compound  symmetry  system  method  remark  result  lab value
SrZrAu2  P4/mmm  in the unit cell of SrZrPd2  MS0  -  calculated energy gap 0.0 eV  -
ZrS2  P63mc  on the lattice of VS2  r2SCAN  -  density of states N(E) averaged over approximately E_F ± 0.2 eV 0.257 states/eV per atom  -
CsSiH2  C2  -  r2SCAN  -  average distance d_avg from Cs to the 5 nearest atoms 3.163 angstrom  -
SrBi2HfO6  R3  at 9 GPa  HSE06  -  calculated energy gap 4.1 eV  -
MnFeZn4  P4/mmm  +1.6% uniaxial strain along [100], other dimensions held  HSE06  -  density of states N(E) averaged over approximately E_F ± 0.2 eV 0.264 states/eV per atom; spin polarization ratio near the Fermi energy -21.62 %; largest local spin magnetic moment μ_spin 4.242 Bohr magnetons  -
BaSr2CoSi2O8  P-3m1  -  PBEsol  -  E_f -2.7 eV/atom  -
Zr5Sn  Cmmm  -  LDA (VWN)  doubtful: the average over energy may be far from the value at the Fermi level itself, and can even change the other way  density of states N(E) averaged over approximately E_F ± 0.2 eV 1.104 states/eV per atom  -
MnNi5  Cmmm  +3.38% shear deformation between [100] and [010]  LDA  -  magnetic moment 1.1 μB per atom  -
ordered Cd0.5Hg0.5Se0.5S0.25Te0.25  Pm  -  Stillinger-Weber (force field)  -  average volume per atom 28 Å³ per atom  -
K3Na6As2P  Immm  under biaxial strain of +3% in the (010) plane  HSE06  -  lowest Γ-point phonon frequency excluding acoustic modes (imaginary reported as negative) 33.42 1/cm  -
NbW2MoC4  Cmm2  -  PBEsol  -  E_f -0.2 eV/atom  -
TaWV2S8  Pmm2  under biaxial strain of +0.8% in the (010) plane  rVV10  -  magnetic moment 0.2 μB per atom  -
CaCoCu2  R3m  -  PBEsol  -  lowest Γ-point phonon frequency excluding acoustic modes (imaginary reported as negative) 94.80 1/cm  -
TaMoAuPt  Pmmm  -  LDA  -  E_f -0.2 eV/atom  -
La4PtIn3  Pmm2  -  MACE-MPA-0 (machine-learned potential)  doubtful: it relaxed to a cell whose proportions differ from the given one's by over 8%  E_f -0.6 eV/atom  -
K2NiF4-type barium orthostannate  -  uniaxial ε_[001] = +1%, ε_⊥ = 0  r2SCAN  -  energy difference ΔE with respect to the unstrained lattice 0.789 meV/atom; longitudinal stress in uniaxial tension (+) or compression (−) 1.876 GPa  -
lead metasilicate  Pm-3m  under biaxial strain of -3% in the (001) plane  PBEsol  -  direction-averaged optical dielectric constant 6.076; directionally averaged long-wavelength refractive index 2.465; linear birefringence (e-ray index minus o-ray index) -0.039  unstrained PbSiO3 (alamosite, P2/c): size of the birefringence = 0.021 (single crystal, at 589 nm); unstrained PbSiO3 (monoclinic): refractive index = 1.961 (at 589 nm, anisotropic crystal)
BaCuSn2Ge  I4mm  -  r2SCAN  -  density of states N(E) averaged over approximately E_F ± 0.4 eV 0.244 states/eV per atom; highest zone-center phonon frequency of the computed cell 189.8 1/cm; ΔH_mix relative to BaCuSn3 (I4mm) and BaCuGe3 (I4mm) 9.316 meV/atom  -
PbZnSe2  Cm  -  PBEsol  -  E_f -0.5 eV/atom  -
ordered HgSe0.25Te0.75  P-4m2  -  r2SCAN  doubtful: two programs disagree under PBEsol  average volume per atom 34 Å³ per atom  -
titanium monofluoride  R-3m  under biaxial strain of +1% in the (0001) plane  HSE06+D3(BJ)  doubtful: the average over energy may be far from the value at the Fermi level itself, and can even change the other way  density of states N(E) averaged over approximately E_F ± 0.2 eV 0.162 states/eV per atom; mean Fermi velocity ⟨v_F⟩ 1.295 10⁵ m/s  -
ordered Cd0.5Zn0.5Te  P-4m2  -  PBEsol on HSE06 bands + SOC  doubtful  300 K electron mobility averaged over x, y and z 1138 cm2/V·s; in-plane (basal) electron mobility at 300 K 1134 cm2/V·s; μ_e,∥c (300 K) 1146 cm2/V·s; isotropically averaged hole mobility (T = 300 K) 122.7 cm2/V·s; μ_h,ab (300 K) 133.4 cm2/V·s; hole mobility along the c axis at 300 K 101.5 cm2/V·s  -
Zr2PdAs3  P-4m2  -  HISS  -  calculated energy gap 0.0 eV  -
GeSi3  P3m1  +1.2% biaxial strain in the (0001) plane  WC  -  energy difference ΔE with respect to the unstrained lattice 3.873 meV/atom; average in-plane normal stress (+ tensile, − compressive) 2.472 GPa  -